Formula, System, Method, Remark, Result
a 5-atom Ti cluster on monolayer MoS2, "lowest form found, unreacted with the surface", r²SCAN+rVV10, this method missed its lab check; rests on an intact structure that is metastable against reacting with the surface, binding energy per atom against isolated adatoms (positive if bound) 1.11 eV; energy to detach one atom as an isolated adatom 1.41 eV; energy per atom relative to the bulk metal 1.34 eV; binding energy per atom against free atoms (positive if bound) 3.53 eV; energy to split into adsorbed clusters of 3 and 2 atoms 1.32 eV
a-HfO2 on a-In2O3, O atom (bonded to 3 Hf at 2.06 to 2.21 Å; 1.4 Å into the amorphous HfO2 from the interface) in a stack, r²SCAN ΔSCF on HSE06 geometries, atoms' shifts narrowly missed their lab check; one small model of the interface; includes this model's interface dipole, core-level O 1s binding-energy shift (relative to the mean line inside the amorphous In2O3) 0.22 eV